Calculated properties

Within r2SCAN, WC-type WN is found to have an electronic DOS in a window of about ±0.2 eV centered on the Fermi energy of 0.494 states/eV per atom and a mean Fermi speed of 7.319 10⁵ m/s.
Sn4S3Se [Cmmm] (+0.75% biaxial strain in the (001) plane) was studied in LDA, where its mean atomic volume equals 23.9 Å³ per atom.